Simulation summary

According to r2SCAN on HSE06 geometries, Nb incorporated on the Zr sublattice paired with Si incorporated on the Zr sublattice in monoclinic zirconium oxide (charge -1, spin 1, about C1 symmetry, nucleus: O with 3 Zr at 2.14 to 2.22 Å and 1 Nb at 2.21 Å, 2.21 Å from the atom with the most spin) (remark: in a test radical the isotropic part was over 25% off the all-electron value) has an isotropic ¹⁷O hyperfine coupling a of -1.53 MHz and an axial ¹⁷O hyperfine coupling b (A∥ = a + 2b) of -2.39 MHz.

According to HSE06, Hf incorporated on the Si sublattice paired with S incorporated on the O sublattice in α-quartz silicon dioxide (charge +3, spin 1/2, about C1 symmetry, nucleus: O with 2 Si at 1.59 to 1.64 Å, 3.89 Å from the atom with the most spin) has an isotropic ¹⁷O hyperfine coupling a of -3.16 MHz, an axial ¹⁷O hyperfine coupling b (A∥ = a + 2b) of -0.71 MHz, a quadrupole coupling eQVzz/h of ¹⁷O of -5.70 MHz, a field-gradient asymmetry η of 0.21, a net spin on the atom (in its Voronoi cell) of 0.003 electrons and a net p spin on the atom (in its PAW sphere) of 0.003 electrons.

According to PBEsol on HSE06 geometries, Al incorporated on the Hf sublattice paired with Ga incorporated on the Hf sublattice in ordered Hf$_{0.5}$Zr$_{0.5}$O$_{2}$ in Pc, No. 7 (polar orthorhombic phase, Hf and Zr in alternate (001) planes, charge -1, spin 1/2, about C1 symmetry, nucleus: O with 1 Ga at 1.90 Å, 1 Zr at 2.16 Å and 1 Hf at 2.22 Å, 2.91 Å from the atom with the most spin) (remark: this charge is never the stable one) has an isotropic ¹⁷O hyperfine coupling a of -3.86 MHz, an axial ¹⁷O hyperfine coupling b (A∥ = a + 2b) of -6.11 MHz, a quadrupole coupling eQVzz/h of ¹⁷O of -3.83 MHz and a net spin on the atom (in its Voronoi cell) of 0.037 electrons.

According to r2SCAN on HSE06 geometries, a Co interstitial defect in sapphire (aluminium oxide) (charge +1, spin 1, about S6 symmetry, nucleus: O with 4 Al at 1.88 to 2.03 Å and 1 Co at 2.05 Å, 2.05 Å from the atom with the most spin, mean of 6 alike) (remark: in a test radical the isotropic part was over 25% off the all-electron value) has an isotropic ¹⁷O hyperfine coupling a of -20.6 MHz and an axial ¹⁷O hyperfine coupling b (A∥ = a + 2b) of -4.22 MHz.

At the HSE06 level, Co incorporated on the Ge sublattice in rutile germanium oxide in P4$_{2}$/mnm, No. 136 (charge -2, spin 3/2, about D2h symmetry, nucleus: O with 3 Ge at 1.87 to 1.90 Å, 4.46 Å from the atom with the most spin, mean of 8 alike) shows an isotropic ¹⁷O hyperfine coupling a of -0.54 MHz, an axial ¹⁷O hyperfine coupling b (A∥ = a + 2b) of -0.21 MHz, a quadrupole coupling eQVzz/h of ¹⁷O of 8.08 MHz, a field-gradient asymmetry η of 0.18, a net spin on the atom (in its Voronoi cell) of 0.002 electrons and a net p spin on the atom (in its PAW sphere) of 0.001 electrons.

At the r2SCAN on HSE06 geometries level, Pb incorporated on the Hf sublattice in baddeleyite-type hafnium dioxide (charge +1, spin 1/2, about C1 symmetry, nucleus: O with 3 Hf at 2.05 to 2.13 Å, 2.66 Å from the atom with the most spin) (remark: in a test radical the isotropic part was over 25% off the all-electron value) shows an isotropic ¹⁷O hyperfine coupling a of -7.71 MHz and an axial ¹⁷O hyperfine coupling b (A∥ = a + 2b) of -10.2 MHz.

At the PBEsol on HSE06 geometries level, Co incorporated on the Ti sublattice in anatase titania (charge +1, spin 1, about Cs symmetry, nucleus: O with 1 Co at 1.77 Å and 2 Ti at 2.01 Å, 1.77 Å from the atom with the most spin) (remark: a lower, rearranged state exists; another electronic state than HSE06's) shows an isotropic ¹⁷O hyperfine coupling a of -4.47 MHz, an axial ¹⁷O hyperfine coupling b (A∥ = a + 2b) of -14.5 MHz, a quadrupole coupling eQVzz/h of ¹⁷O of -4.39 MHz and a net spin on the atom (in its Voronoi cell) of 0.160 electrons.

According to PBEsol on HSE06 geometries, Al on In's site next to N on O's site in bixbyite In2O3 in Ia-3 (charge 0, spin 1/2, on the In site with 6 O at a mean 2.18 Å, about C1 symmetry, nucleus: O with 4 In at 2.16 to 2.21 Å, 2.86 Å from the atom with the most spin) has an isotropic ¹⁷O hyperfine coupling a of -6.59 MHz, an axial ¹⁷O hyperfine coupling b (A∥ = a + 2b) of -8.28 MHz, a quadrupole coupling eQVzz/h of ¹⁷O of 0.74 MHz and a net spin on the atom (in its Voronoi cell) of 0.049 electrons.